| crystal | case | method | remark | result |
|---|---|---|---|---|
| F-decorated O vacancy near the interface of amorphous ZrO2 on amorphous Al2O3 | 5.2 Å from interface 1 on the amorphous Al2O3 side | HSE06 hybrid DFT | one site in one model; a metastable level; the glass itself may hold the carrier; involves a charge at which the stack's own anions bond to each other; this method missed its lab check | (+3/+2) charge transition level above the VBM of amorphous ZrO2 0.90 eV |
| N-decorated O vacancy near the interface of amorphous ZrO2 on amorphous SiO2 | 0.3 Å from interface 1 on the amorphous ZrO2 side | TASK | one site in one model; a metastable level in HSE06; the glass itself may hold the carrier; the defect moves or rebonds away from this site; includes a wider rearrangement of the stack; the same calculation in HSE06 missed its lab check | (+2/+1) charge transition level above the VBM of amorphous ZrO2 0.50 eV |